Crystal, Space group, Case, Method, Remark, Result
B5PAs4, "R3m, rhombohedral", -, HSE06 hybrid DFT, -, computed smallest direct gap 3.415 eV; reciprocal of the direction-averaged inverse hole effective mass 0.242 mₑ
ordered In0.5Al0.5Se, "I-42d, tetragonal", -, HSE06 hybrid DFT, -, V/N 28.2 A^3/atom
CdAsP, "C2, monoclinic", -, DFT (PBEsol), -, theoretical density 5.931 g/cm3; ⟨dNN⟩ 2.491 Å; cell parameter a 7.383 Å; b lattice parameter 5.559 Å; cell length c 6.246 Å; cell angle beta (conventional cell) 107.5 degrees
Sc2TaMn3, "P4/mmm, tetragonal", -, DFT (PBEsol), -, E_form 0.00 eV atom⁻¹
Ca2HfO4, "I4/mmm, tetragonal", -, HSE06 hybrid DFT, -, E_form -3.19 eV atom⁻¹
ZrGaAl2, "I4/mmm, tetragonal", -, PET-OMAD-S (machine-learned potential), -, elastic stiffness constant C44 75.95 GPa; isotropic Poisson ratio (VRH) 0.200; polycrystalline P-wave velocity 6.202 km/s; polycrystalline shear wave velocity 3.796 km/s; Debye temperature from elastic wave velocities 483.3 K
LaAlRu2O6, "R3, rhombohedral", -, DFT (PBEsol), doubtful: the gap is so narrow that the bands may be crossed or inverted, computed smallest direct gap 0.293 eV
Sr2Cu3O5, "Immm, orthorhombic", "biaxially strained by -2.25% in the (001) plane, cell otherwise fixed", r2SCAN meta-GGA, -, ⟨dNN⟩ 2.043 Å; shortest center-to-vertex distance in the O coordination polyhedron 1.915 Å; longest O bond length in the first coordination shell 2.134 Å